Calculated properties

## gaseous Sc(NH2)(NEtMe)2⁻, doublet, anion of: amidobis(ethylmethylamido)scandium
ωB97X-D3(BJ) results
Hirshfeld charge on the Sc atom: 0.12 e
Hirshfeld charge on the amido ligand: -0.33 e
Hirshfeld charge on each ethylmethylamido ligand: -0.39 e
Hirshfeld spin population on the Sc atom: 0.85
Hirshfeld spin population on the amido ligand: 0.03
Hirshfeld spin population on each ethylmethylamido ligand: 0.05